Relaxed structures from a DFT study of these cases:
- an O vacancy with 2 Al in place of 2 Hf beside it near the interface of monoclinic HfO2(001) on amorphous SiO2
- an O vacancy near the interface of monoclinic HfO2(001) on amorphous SiO2

They can include metastable forms and reference structures, such as a clean host or a free molecule. Learned potentials proposed many of the starting structures, and made any amorphous part.

A periodic cell (Al2Hf48O177Si39, charge +1, net moment 1 μB), relaxed in r2SCAN:
266
Lattice="11.4649 0 0 0.1224 11.5557 0 0 0 26.6217" pbc="T T T"
O 10.541 1.836 0.119
O 0.561 4.105 0.068
O 2.929 8.668 0.106
O 7.982 8.825 0.101
O 3.511 11.357 0.102
O 1.226 6.763 0.194
O 6.242 4.194 0.332
O 2.845 2.333 0.535
O 9.682 5.328 0.507
O 0.639 9.339 0.522
O 7.51 0.268 0.639
Hf 5.736 11.423 0.711
O 5.441 7.054 0.788
Hf 10.04 9.038 0.991
Hf 3.537 6.824 1.077
Hf 0.836 2.26 1.232
Hf 7.845 4.505 1.28
Hf 9.182 0.801 1.425
Hf 4.809 3.214 1.404
Hf 0.175 5.599 1.596
Hf 2.477 10.14 1.567
Hf 6.868 7.996 1.678
O 1.261 0.344 1.785
O 8.384 2.699 1.839
O 3.704 4.917 1.781
O 5.945 9.756 1.919
O 10.704 7.379 2.007
O 5.55 1.474 2.383
O 10.202 10.71 2.417
O 7.811 6.199 2.469
O 0.984 3.812 2.552
O 3.368 8.399 2.594
O 10.886 1.778 2.748
O 8.671 8.697 2.727
O 1.788 6.32 2.781
O 3.943 10.999 2.788
O 6.38 4.043 2.864
O 10.381 5.144 3.217
O 8.213 0.583 3.31
O 3.627 2.886 3.25
O 1.325 9.775 3.283
O 5.959 7.609 3.511
Hf 0.293 0.042 3.67
Hf 7.235 2.325 3.727
Hf 2.711 4.65 3.71
Hf 9.567 7.014 3.724
Hf 4.937 9.397 3.778
Hf 4.065 1.091 4.052
Hf 8.747 10.331 4.124
Hf 10.939 3.387 4.167
Hf 6.404 5.72 4.201
Hf 1.86 7.977 4.157
O 2.025 0.825 4.417
O 8.939 3.071 4.535
O 4.408 5.422 4.501
O 6.743 10.063 4.5
O 11.313 7.602 4.565
O 5.961 1.354 5.075
O 1.395 3.679 5.104
O 8.306 5.979 5.119
O 10.636 10.595 5.065
O 3.745 8.293 5.182
O 11.235 1.519 5.333
O 6.698 3.829 5.449
O 2.155 6.132 5.406
O 9.037 8.436 5.377
O 4.471 10.775 5.374
O 3.695 2.099 5.919
O 10.582 4.457 5.938
O 1.463 9.035 5.932
O 8.374 11.348 5.962
O 6.049 6.642 6.08
Hf 1.688 1.791 6.286
Hf 10.944 8.693 6.34
Hf 6.373 11.024 6.344
Hf 8.576 4.112 6.385
Hf 4.021 6.403 6.401
Hf 9.991 0.494 6.731
Hf 5.413 2.781 6.767
Hf 0.859 5.12 6.778
Hf 7.788 7.409 6.804
Hf 3.225 9.697 6.771
O 6.827 9.193 7.146
O 2.262 11.502 7.053
O 9.075 2.309 7.176
O 4.468 4.575 7.166
O 11.439 6.936 7.226
O 6.325 1.095 7.728
O 1.753 3.42 7.709
O 10.986 10.345 7.665
O 8.656 5.721 7.763
O 4.135 8.005 7.795
O 0.211 1.364 7.908
O 2.546 5.976 8.043
O 9.465 8.269 8.027
O 4.883 10.576 7.978
O 7.118 3.664 8.102
O 2.128 9.35 8.53
O 8.99 0.192 8.579
O 4.352 2.463 8.565
O 11.226 4.774 8.559
O 6.79 7.127 8.726
Hf 1.205 11.181 8.854
Hf 8.058 1.955 9.004
Hf 3.406 4.246 8.986
Hf 10.352 6.604 9.041
Hf 5.802 8.903 8.999
Hf 0.26 2.954 9.35
Hf 4.839 0.658 9.373
Hf 9.551 9.899 9.378
Hf 7.168 5.287 9.468
Hf 2.622 7.606 9.454
O 2.815 0.278 9.721
O 7.56 9.693 9.763
O 9.719 2.69 9.913
O 5.175 4.931 9.863
O 0.645 7.147 9.945
O 11.478 10.085 10.216
O 2.092 3.186 10.308
O 6.758 0.947 10.357
O 9.053 5.579 10.375
O 4.529 7.813 10.414
O 0.465 0.993 10.463
O 2.909 5.654 10.646
O 5.284 10.295 10.576
O 9.822 8.037 10.717
O 7.551 3.47 10.772
O 4.439 1.677 11.102
O 11.323 4.117 11.108
Al 9.484 4.012 11.185
O 2.232 8.83 11.171
O 9.318 11.081 11.178
Hf 2.345 1.215 11.531
O 6.741 6.205 11.48
Al 11.062 11.313 11.545
Hf 4.748 5.946 11.648
Hf 7.346 10.623 11.643
Hf 0.228 8.206 11.73
Hf 6.275 2.385 11.874
Hf 3.973 9.483 11.932
Hf 1.568 4.622 12.021
Hf 8.43 7.063 12.306
O 4.964 3.915 12.426
O 7.713 8.872 12.373
O 3.131 11.171 12.438
O 1.498 6.838 12.65
O 11.218 9.914 12.728
O 0.528 0.527 12.846
O 2.51 2.907 12.832
O 7.648 0.813 12.939
O 9.33 4.522 12.879
O 10.418 6.808 13.046
O 4.061 7.694 13.025
O 5.681 10.677 13.088
O 3.334 5.358 13.318
Si 3.959 3.188 13.526
O 4.641 1.629 13.556
O 0.465 4.644 13.634
O 6.971 3.031 13.711
Si 2.783 6.851 13.65
Si 10.465 5.272 13.792
Si 0.653 10.887 14.02
O 1.655 9.487 14.096
Si 4.992 0.159 14.172
O 7.955 6.807 14.239
Si 7.53 1.681 14.296
O 10.767 10.785 15.001
O 3.889 3.476 15.076
O 1.49 0.19 15.156
O 6.278 0.718 15.179
O 2.405 7.271 15.165
O 4.137 10.982 15.17
O 10.196 5.133 15.395
Si 1.637 8.666 15.508
O 8.975 8.875 15.489
Si 8.11 7.501 15.68
O 8.183 1.879 15.789
O 0.096 8.483 15.937
Si 10.339 9.567 15.983
Si 2.783 11.126 16.06
O 6.67 7.861 16.32
Si 6.773 1.585 16.603
Si 4.405 3.668 16.572
O 2.396 9.624 16.577
O 5.798 2.836 16.786
O 4.605 5.247 16.765
Si 10.063 5.606 16.937
O 8.807 6.621 16.871
O 3.111 0.486 17.293
O 11.388 6.387 17.455
O 10.129 10.098 17.485
O 3.261 3.113 17.558
O 4.433 7.772 17.581
Si 5.965 8.308 17.69
O 6.17 9.902 17.817
O 6.905 0.762 17.935
Si 4.009 6.238 17.901
O 2.43 6.074 18.025
O 9.856 4.451 18.098
Si 2.863 1.728 18.285
O 1.315 1.726 18.702
Si 0.977 6.28 18.669
Si 6.854 10.957 18.828
Si 9.932 10.468 19.035
O 6.531 7.692 19.096
O 10.583 0.296 19.311
O 4.742 5.768 19.265
O 8.334 10.568 19.346
O 3.88 1.567 19.515
Si 10.551 4.259 19.583
O 0.521 5.019 19.574
O 1.038 7.611 19.571
Si 0.185 1.393 19.812
O 10.784 2.729 20.015
Si 5.992 6.468 20.01
O 10.59 9.347 19.998
O 5.806 11.2 20.025
O 7.21 5.448 20.236
O 1.699 10.016 20.431
Si 0.578 8.826 20.5
Si 4.66 0.736 20.651
O 9.656 4.881 20.78
O 0.967 0.892 21.156
O 5.637 1.765 21.415
Si 8.205 5.016 21.437
O 3.495 0.01 21.534
O 5.406 6.876 21.478
Si 2.037 11.172 21.538
O 7.645 3.582 22.017
O 5.134 4.25 22.003
O 0.476 8.384 22.063
Si 6.143 3.012 22.292
Si 5.008 5.762 22.584
O 8.231 6.187 22.586
O 1.607 10.564 22.994
O 3.539 5.909 23.191
Si 0.688 9.267 23.402
O 6.048 2.466 23.827
O 6.004 5.886 23.856
Si 7.419 6.631 23.935
O 10.721 9.727 23.973
O 7.163 8.199 24.225
O 10.214 0.665 24.331
O 11.235 2.988 24.437
O 1.765 4.603 24.39
O 8.28 10.468 24.53
O 3.566 1.482 24.605
Si 3.244 5.168 24.603
O 1.359 8.401 24.593
O 10.792 5.536 24.751
Si 9.825 10.756 24.814
Si 4.864 2.452 24.903
O 4.232 3.937 24.978
Si 0.359 4.351 25.074
Si 11.136 1.604 25.22
O 8.219 6.053 25.223
Si 7.299 9.422 25.298
O 1.182 1.104 25.694
O 3.395 6.204 25.802
Si 9.736 6.238 25.751
O 5.968 10.191 25.756
Si 2.816 1.13 25.999
O 10.202 7.74 26.019
Si 1.433 8.259 26.191
O 5.294 1.858 26.37
O 10.009 10.767 26.433

A periodic cell (Al2Hf48O177Si39, charge +1, net moment 1 μB), relaxed in r2SCAN:
266
Lattice="11.4649 0 0 0.1224 11.5557 0 0 0 26.6217" pbc="T T T"
O 10.553 1.817 0.117
O 0.573 4.076 0.067
O 2.937 8.646 0.095
O 7.995 8.825 0.105
O 3.519 11.331 0.105
O 1.231 6.737 0.215
O 6.247 4.17 0.329
O 2.856 2.309 0.527
O 9.695 5.311 0.513
O 0.653 9.322 0.53
O 7.521 0.257 0.642
Hf 5.749 11.407 0.701
O 5.514 7.033 0.775
Hf 3.605 6.792 0.973
Hf 10.06 9.02 0.98
Hf 0.85 2.244 1.228
Hf 7.852 4.496 1.271
Hf 9.195 0.786 1.419
Hf 4.813 3.199 1.393
Hf 0.204 5.592 1.583
Hf 2.487 10.11 1.558
Hf 6.898 7.994 1.684
O 1.273 0.326 1.788
O 8.397 2.691 1.839
O 3.708 4.908 1.771
O 5.953 9.745 1.918
O 10.706 7.361 2.007
O 5.563 1.465 2.384
O 10.217 10.702 2.423
O 7.831 6.184 2.475
O 1.002 3.791 2.55
O 3.383 8.381 2.584
O 8.695 8.691 2.732
O 10.9 1.763 2.755
O 1.772 6.296 2.813
O 3.95 10.989 2.787
O 6.392 4.036 2.861
O 3.636 2.871 3.244
O 10.397 5.127 3.226
O 8.228 0.571 3.313
O 1.34 9.759 3.29
O 5.982 7.602 3.521
Hf 0.311 0.024 3.665
Hf 7.247 2.312 3.712
Hf 2.723 4.643 3.695
Hf 9.587 6.994 3.714
Hf 4.942 9.379 3.763
Hf 4.078 1.077 4.038
Hf 1.879 7.955 4.137
Hf 8.769 10.318 4.117
Hf 10.955 3.376 4.154
Hf 6.418 5.711 4.188
O 2.039 0.816 4.421
O 8.953 3.051 4.538
O 4.423 5.41 4.499
O 6.76 10.059 4.492
O 11.326 7.597 4.562
O 5.975 1.339 5.073
O 1.408 3.665 5.104
O 8.318 5.961 5.123
O 10.655 10.577 5.077
O 3.758 8.275 5.18
O 11.252 1.501 5.355
O 6.712 3.814 5.445
O 2.171 6.115 5.412
O 9.048 8.421 5.373
O 4.48 10.758 5.368
O 3.71 2.084 5.92
O 10.595 4.439 5.936
O 1.481 9.009 5.939
O 8.398 11.33 5.976
O 6.062 6.627 6.08
Hf 1.707 1.772 6.285
Hf 10.962 8.677 6.326
Hf 6.392 11.009 6.32
Hf 8.593 4.093 6.369
Hf 4.037 6.393 6.385
Hf 10.016 0.472 6.738
Hf 5.429 2.771 6.749
Hf 0.875 5.096 6.759
Hf 7.803 7.395 6.783
Hf 3.232 9.687 6.756
O 6.835 9.173 7.133
O 2.259 11.482 7.055
O 9.102 2.293 7.185
O 4.486 4.566 7.163
O 11.436 6.906 7.209
O 6.356 1.087 7.721
O 1.771 3.405 7.709
O 11.012 10.324 7.688
O 8.67 5.71 7.761
O 4.147 7.996 7.793
O 0.23 1.341 7.957
O 2.562 5.964 8.042
O 9.474 8.26 8.012
O 4.909 10.57 7.963
O 7.14 3.655 8.1
O 11.23 4.739 8.549
O 2.15 9.342 8.539
O 9.022 0.178 8.608
O 4.383 2.458 8.558
O 6.808 7.116 8.73
Hf 1.225 11.161 8.879
Hf 8.089 1.948 8.997
Hf 3.428 4.238 8.971
Hf 10.336 6.568 9
Hf 5.823 8.891 8.979
Hf 4.9 0.648 9.324
Hf 0.281 2.949 9.353
Hf 2.644 7.588 9.43
Hf 9.573 9.871 9.37
Hf 7.179 5.272 9.461
O 2.869 0.282 9.674
O 7.573 9.701 9.746
O 9.752 2.652 9.939
O 5.185 4.924 9.874
O 0.642 7.123 9.899
O 2.12 3.183 10.3
O 11.495 10.069 10.258
O 6.792 0.937 10.356
O 9.059 5.547 10.377
O 4.535 7.816 10.411
O 0.537 0.944 10.561
O 2.919 5.654 10.647
O 5.302 10.303 10.56
O 9.803 8.004 10.669
O 7.566 3.456 10.76
O 4.484 1.674 11.074
O 11.351 4.126 11.101
Al 9.51 3.985 11.186
O 2.214 8.812 11.161
O 9.335 11.026 11.216
Hf 2.465 1.242 11.458
O 6.746 6.186 11.488
Hf 4.75 5.954 11.646
Hf 0.224 8.148 11.642
Hf 7.325 10.606 11.633
Al 11.07 11.288 11.615
Hf 6.298 2.392 11.863
Hf 3.955 9.512 11.888
Hf 1.581 4.62 12.028
Hf 8.429 7.063 12.285
O 7.675 8.855 12.345
O 4.954 3.909 12.432
O 3.032 11.161 12.417
O 1.478 6.839 12.624
O 10.815 9.733 12.672
O 2.52 2.902 12.829
O 7.625 0.795 12.942
O 9.353 4.399 12.893
O 0.252 0.526 13.029
O 10.403 6.724 12.987
O 4.033 7.769 13.022
O 5.636 10.658 13.084
O 3.346 5.423 13.335
O 4.62 1.599 13.541
Si 3.97 3.158 13.526
O 0.488 4.627 13.646
Si 2.761 6.909 13.619
O 6.946 3.012 13.72
Si 10.464 5.212 13.772
O 1.301 9.742 14.123
Si 4.981 0.145 14.176
O 7.978 6.824 14.225
Si 7.514 1.664 14.298
Si 0.582 11.251 14.381
O 3.889 3.462 15.07
O 2.286 7.455 15.067
O 6.253 0.702 15.187
O 4.083 10.996 15.158
O 10.679 10.965 15.224
O 1.53 0.439 15.374
O 10.176 5.101 15.377
O 8.883 8.981 15.443
Si 1.468 8.791 15.472
Si 8.12 7.542 15.652
O 8.166 1.858 15.79
O 11.432 8.561 15.987
Si 10.21 9.643 16.058
Si 2.826 11.191 16.159
O 6.676 7.814 16.325
O 2.294 9.703 16.535
Si 6.758 1.576 16.611
Si 4.396 3.668 16.568
O 4.579 5.25 16.743
O 5.79 2.834 16.786
O 8.908 6.723 16.829
Si 10.101 5.633 16.902
O 3.263 0.449 17.414
O 11.478 6.351 17.369
O 3.252 3.095 17.545
O 4.466 7.776 17.609
O 9.94 10.044 17.583
Si 6.011 8.284 17.707
O 6.243 9.874 17.826
O 6.894 0.757 17.943
Si 4.044 6.238 17.915
O 9.853 4.519 18.096
O 2.471 6.102 18.079
Si 2.897 1.735 18.338
O 1.333 1.649 18.676
Si 0.99 6.303 18.651
Si 6.827 10.966 18.86
O 6.585 7.656 19.102
Si 9.862 10.483 19.127
O 4.815 5.721 19.237
O 10.567 0.297 19.298
O 0.969 7.656 19.521
O 8.28 10.639 19.488
O 3.866 1.679 19.609
Si 10.563 4.284 19.569
O 0.527 5.052 19.562
Si 0.184 1.383 19.793
O 10.812 2.741 19.941
Si 6.045 6.426 20.011
O 5.7 11.197 19.979
O 10.545 9.379 20.086
O 7.26 5.408 20.245
O 1.673 10.025 20.434
Si 0.551 8.836 20.517
Si 4.638 0.756 20.686
O 9.693 4.86 20.803
O 0.943 0.897 21.155
O 5.691 1.71 21.445
O 3.465 0.026 21.55
Si 8.241 4.985 21.463
O 5.434 6.835 21.464
Si 2.01 11.176 21.551
O 7.691 3.545 22.036
O 5.186 4.207 21.987
O 0.496 8.359 22.069
Si 6.188 2.975 22.312
Si 5.03 5.718 22.571
O 8.254 6.161 22.603
O 1.588 10.555 23
O 3.551 5.849 23.143
Si 0.686 9.244 23.416
O 6.079 2.431 23.843
O 6.018 5.856 23.846
Si 7.429 6.606 23.949
O 10.714 9.706 23.967
O 7.176 8.175 24.233
O 10.224 0.648 24.327
O 11.257 2.97 24.433
O 1.782 4.599 24.394
O 8.283 10.455 24.53
O 3.584 1.432 24.6
Si 3.272 5.156 24.591
O 1.353 8.38 24.605
O 10.798 5.512 24.754
Si 9.829 10.743 24.815
Si 4.872 2.42 24.898
O 4.236 3.893 24.946
Si 0.381 4.337 25.073
Si 11.149 1.587 25.217
O 8.226 6.025 25.238
Si 7.309 9.405 25.3
O 1.193 1.078 25.691
O 3.495 6.198 25.746
Si 9.748 6.219 25.756
O 5.975 10.174 25.752
Si 2.826 1.101 25.994
O 10.204 7.724 26.017
Si 1.432 8.22 26.205
O 5.299 1.833 26.37
O 10.02 10.756 26.432

A periodic cell (Al2Hf48O177Si39, charge +2), relaxed in r2SCAN:
266
Lattice="11.4649 0 0 0.1224 11.5557 0 0 0 26.6217" pbc="T T T"
O 10.562 1.832 0.134
O 0.575 4.087 0.078
O 2.961 8.652 0.117
O 8.009 8.827 0.1
O 3.527 11.344 0.107
O 1.247 6.748 0.232
O 6.279 4.171 0.328
O 2.878 2.323 0.528
O 9.699 5.336 0.496
O 0.674 9.336 0.546
O 7.541 0.269 0.649
Hf 5.771 11.417 0.68
O 5.536 7.034 0.79
Hf 3.626 6.799 0.99
Hf 10.08 9.029 0.984
Hf 0.868 2.257 1.23
Hf 7.878 4.508 1.274
Hf 9.216 0.793 1.427
Hf 4.834 3.204 1.373
Hf 0.216 5.603 1.582
Hf 2.508 10.126 1.564
Hf 6.918 8.011 1.68
O 1.293 0.34 1.801
O 3.734 4.912 1.78
O 8.422 2.703 1.853
O 5.966 9.759 1.916
O 10.728 7.375 2.02
O 5.585 1.483 2.377
O 10.243 10.714 2.448
O 7.852 6.201 2.48
O 1.02 3.807 2.554
O 3.404 8.397 2.601
O 8.715 8.707 2.741
O 10.924 1.776 2.767
O 1.794 6.31 2.814
O 3.967 11.003 2.795
O 6.416 4.053 2.862
O 3.653 2.879 3.239
O 10.406 5.136 3.223
O 8.248 0.582 3.323
O 1.358 9.773 3.301
O 6.006 7.622 3.526
Hf 0.334 0.038 3.671
Hf 7.274 2.329 3.704
Hf 2.749 4.652 3.683
Hf 9.609 7.009 3.716
Hf 4.965 9.394 3.759
Hf 4.102 1.092 4.028
Hf 1.898 7.969 4.135
Hf 8.801 10.333 4.125
Hf 10.978 3.391 4.15
Hf 6.444 5.729 4.177
O 2.063 0.828 4.431
O 4.446 5.433 4.494
O 6.789 10.078 4.495
O 8.978 3.058 4.553
O 11.347 7.607 4.585
O 5.997 1.357 5.07
O 1.429 3.679 5.103
O 8.339 5.979 5.127
O 10.689 10.59 5.114
O 3.778 8.292 5.186
O 11.276 1.517 5.373
O 6.741 3.835 5.444
O 2.192 6.133 5.409
O 9.075 8.443 5.389
O 4.503 10.77 5.374
O 3.734 2.1 5.915
O 10.619 4.477 5.929
O 1.505 9.03 5.947
O 8.432 11.355 5.99
O 6.085 6.654 6.076
Hf 1.733 1.793 6.277
Hf 10.989 8.705 6.337
Hf 6.424 11.027 6.307
Hf 8.623 4.112 6.362
Hf 4.064 6.418 6.363
Hf 5.457 2.79 6.725
Hf 0.9 5.122 6.74
Hf 3.253 9.708 6.748
Hf 10.051 0.483 6.759
Hf 7.821 7.419 6.776
O 4.512 4.586 7.137
O 6.862 9.201 7.14
O 2.268 11.494 7.068
O 9.16 2.32 7.21
O 11.484 6.945 7.238
O 6.401 1.111 7.714
O 1.786 3.436 7.696
O 8.701 5.741 7.759
O 4.164 8.025 7.799
O 11.052 10.328 7.763
O 0.263 1.352 7.982
O 2.591 5.99 8.033
O 9.491 8.282 8.043
O 4.939 10.596 7.964
O 7.182 3.677 8.1
O 4.416 2.482 8.533
O 11.24 4.774 8.537
O 9.059 0.197 8.631
O 2.159 9.364 8.555
O 6.823 7.144 8.715
Hf 3.475 4.271 8.938
Hf 1.277 11.18 8.891
Hf 8.125 1.974 8.998
Hf 10.37 6.598 8.992
Hf 5.838 8.915 8.976
Hf 4.965 0.676 9.286
Hf 0.31 2.992 9.327
Hf 7.225 5.311 9.434
Hf 2.701 7.6 9.419
Hf 9.569 9.884 9.415
O 2.916 0.347 9.628
O 5.229 4.965 9.837
O 7.576 9.705 9.772
O 9.79 2.621 10.002
O 0.677 7.137 9.964
O 2.148 3.25 10.264
O 6.826 0.967 10.357
O 9.1 5.604 10.357
O 4.567 7.849 10.412
O 11.484 10.195 10.458
O 0.601 1.092 10.578
O 2.968 5.687 10.627
O 5.292 10.329 10.584
O 9.876 8.09 10.728
O 7.624 3.505 10.771
O 4.555 1.752 11.015
O 11.354 4.166 11.077
O 2.25 8.829 11.13
Al 9.52 4.04 11.185
O 9.272 11.067 11.219
Al 10.785 0.13 11.39
Hf 2.613 1.344 11.392
O 6.794 6.242 11.45
Hf 4.812 5.988 11.603
Hf 0.3 8.2 11.627
Hf 7.299 10.621 11.657
Hf 6.351 2.429 11.873
Hf 3.941 9.549 11.929
Hf 1.583 4.66 11.97
Hf 8.457 7.072 12.326
O 5.042 3.973 12.398
O 7.733 8.891 12.404
O 2.964 11.223 12.355
O 1.545 6.806 12.597
O 2.543 2.97 12.789
O 9.363 4.621 12.859
O 11.016 0.648 13.036
O 7.577 0.79 12.975
O 4.06 7.71 13.008
O 10.467 6.891 13.053
O 5.572 10.709 13.1
O 3.389 5.327 13.329
O 0.539 9.819 13.343
O 4.627 1.712 13.462
Si 3.973 3.347 13.502
O 0.497 4.672 13.606
Si 2.814 6.824 13.617
O 7.031 3.05 13.719
Si 10.516 5.336 13.779
O 1.757 9.228 13.879
Si 4.918 0.261 14.137
O 7.912 6.776 14.226
Si 11.572 11.269 14.228
Si 7.49 1.673 14.326
O 1.256 0.167 15.099
O 3.932 3.469 15.078
O 2.397 7.21 15.147
O 3.944 11.149 15.061
O 6.17 0.776 15.193
O 10.366 10.819 15.186
O 10.253 5.207 15.38
Si 1.573 8.566 15.449
O 8.851 8.759 15.645
Si 7.978 7.377 15.713
O 11.478 8.504 15.734
O 8.132 1.837 15.823
Si 2.627 11.158 15.981
Si 10.198 9.469 16.094
O 6.527 7.755 16.308
O 2.301 9.623 16.415
Si 6.713 1.6 16.64
Si 4.375 3.688 16.596
O 5.783 2.882 16.841
O 4.508 5.271 16.789
Si 10 5.572 16.938
O 8.633 6.433 16.869
O 2.857 0.486 17.239
O 3.211 3.089 17.531
O 11.224 6.485 17.512
O 4.321 7.804 17.595
O 10.219 9.859 17.635
Si 5.876 8.279 17.685
O 6.155 9.867 17.777
O 6.825 0.738 17.945
Si 3.893 6.266 17.917
O 9.874 4.358 18.036
O 2.304 6.131 17.976
Si 2.785 1.723 18.277
Si 0.869 6.308 18.683
O 1.267 1.788 18.765
Si 6.815 10.914 18.821
O 6.447 7.665 19.081
Si 9.919 10.421 19.123
O 10.569 0.272 19.269
O 4.612 5.794 19.285
O 8.309 10.547 19.314
O 3.878 1.461 19.411
O 0.473 4.996 19.536
Si 10.509 4.221 19.558
O 0.941 7.618 19.604
Si 0.131 1.379 19.848
O 10.71 2.703 20.049
Si 5.908 6.446 20.008
O 5.773 11.129 20.026
O 7.122 5.412 20.192
O 10.538 9.384 20.189
O 1.675 9.994 20.459
Si 4.637 0.702 20.616
Si 0.546 8.817 20.586
O 9.587 4.902 20.69
O 0.907 0.857 21.18
O 5.611 1.768 21.325
Si 8.147 5.004 21.384
O 3.46 0.029 21.517
O 5.376 6.867 21.483
Si 2.012 11.159 21.561
O 7.63 3.555 21.961
O 5.132 4.237 21.992
O 0.512 8.342 22.131
Si 6.129 2.985 22.248
O 8.196 6.177 22.526
Si 5 5.744 22.593
O 1.622 10.551 23.023
O 3.53 5.874 23.185
Si 0.716 9.25 23.456
O 6.042 2.391 23.763
O 6.013 5.875 23.849
Si 7.431 6.619 23.907
O 10.749 9.721 24.01
O 7.19 8.188 24.213
O 10.231 0.662 24.342
O 11.235 2.991 24.447
O 1.812 4.544 24.422
O 8.306 10.461 24.537
O 3.575 1.438 24.593
Si 3.285 5.142 24.618
O 1.391 8.383 24.634
O 10.851 5.549 24.756
Si 9.846 10.756 24.834
Si 4.879 2.408 24.867
O 4.278 3.895 24.949
Si 0.394 4.343 25.081
Si 11.149 1.608 25.229
O 8.27 6.04 25.169
Si 7.327 9.405 25.29
O 1.196 1.108 25.708
Si 9.77 6.242 25.735
O 5.994 10.178 25.745
O 3.502 6.176 25.782
Si 2.833 1.114 25.995
O 10.223 7.744 26.025
Si 1.456 8.23 26.229
O 5.323 1.83 26.341
O 10.033 10.774 26.455
